a near-interface N dangling bond back-bonded to two Ga and one Al for Si₃N₄ on polar Al₀.₂₅Ga₀.₇₅N faces (0.8 Å into the Al0.25Ga0.75N from interface 2, the N face, (000-1), of Al0.25Ga0.75N against Si3N4, total charge 0, reaction: N-H + H′2 → N-H′ + HH′) was studied in r²SCAN + harmonic transition-state theory (remark: one path at one site in one model; more than one step, with one saddle converged; only H's modes are counted; no tunnelling; not checked against measurements), where its kinetic isotope effect on the forward rate, hydrogen over deuterium (at 125 °C) equals 4.0, its kinetic isotope effect on the forward rate, hydrogen over deuterium (at 400 °C) equals 2.4, its kinetic isotope effect on the reverse rate, hydrogen over deuterium (at 125 °C) equals 4.1 and its kinetic isotope effect on the reverse rate, hydrogen over deuterium (at 400 °C) equals 2.4.